First-principles data

Sc2Ti3Ge4 [Pnma], (001) surface by r2SCAN => E_surf 1.70 J m-2
WSi [P2_13], (201) facet by r2SCAN => E_surf 2.53 J m-2
BiBaSbO6 [P312], (2-1-12) facet by r2SCAN => E_surf 0.85 J m-2
Pd3MnTc2 [P-62m], (0001) facet by r2SCAN => E_surf 1.88 J m-2
HfCuLuS4 [P4_122], (001) facet by r2SCAN => E_surf 0.66 J m-2
Sr3BeO4 [R-3c], (0001) surface, another cut by r2SCAN (remark: may be polar) => E_surf 1.20 J m-2
SrTa2O6 [P4/m], (110) surface by r2SCAN (remark: perhaps lowered by a distortion) => E_surf 1.40 J m-2
InLuSe2 [R-3m], (0001) facet by r2SCAN+rVV10 (remark: may be polar) => E_surf 0.66 J m-2
Al2NiSiO6 [R3], (2-1-16) facet by r2SCAN+U => E_surf 1.78 J m-2
ordered Cd0.25Zn0.75O [Pmn2_1], (100) facet by r2SCAN+rVV10 => E_surf 1.26 J m-2
Ga6Y17GdO36 [Cm], (010) facet by r2SCAN => E_surf 1.66 J m-2
NaSbTe2 [P-3m1], (01-11) facet by r2SCAN+rVV10 => E_surf 0.40 J m-2
Zn2PtTa4 [Cmmm], (221) facet by r2SCAN => E_surf 2.51 J m-2
Al3Co2La [P6/mmm], (10-10) facet by r2SCAN => E_surf 1.36 J m-2
Al2IrNb3 [P6/mmm], (22-41) facet by r2SCAN => E_surf 2.41 J m-2
Ca3BaLi6P2N8 [P2_1/c], (001) facet by r2SCAN => E_surf 1.05 J m-2
Al2PdRh [Pmma], (001) facet by r2SCAN => E_surf 1.26 J m-2
BaLaSbS2 [P4/nmm], (001) surface by r2SCAN+rVV10 => E_surf 0.35 J m-2
SnCa2GeTe4 [R-3m], (01-18) facet by r2SCAN => E_surf 0.24 J m-2
ThCs2Cl4F2 [C2/m], (31-1) facet by r2SCAN+rVV10 => E_surf 0.23 J m-2
NbGaAl [Imm2], (015) surface by r2SCAN => E_surf 1.34 J m-2
Mo2Be3Si [P4332], (311) surface by r2SCAN => E_surf 2.70 J m-2
HgMgBa2P2F2 [P-4m2], (101) facet by r2SCAN+rVV10 => E_surf 0.82 J m-2
TiHf2O6 [P2_12_12_1], (120) facet by r2SCAN (remark: perhaps lowered by a distortion) => E_surf 1.00 J m-2
Dy2NCl3 [Pbcn], (100) facet by r2SCAN+rVV10 => E_surf 0.53 J m-2
LiLaCuAl [F-43m], (331) surface by r2SCAN => E_surf 0.89 J m-2
Zr3Ta2N6 [P-3m1], (0001) surface by r2SCAN => E_surf 0.06 J m-2
CdBe3Se4 [Pna21], (100) surface by r2SCAN+rVV10 => E_surf 0.56 J m-2
orthorhombic NiTiSi, (201) facet, no spin by r2SCAN => E_surf 2.62 J m-2
Li3VO4 [Pmn21], (110) surface by r2SCAN+rVV10 => E_surf 0.65 J m-2
TaNaCs2Se4 [Fddd], (001) facet by r2SCAN+rVV10 => E_surf 0.17 J m-2
ZnNiLa [P-62m], (11-20) facet, no spin by r2SCAN => E_surf 1.09 J m-2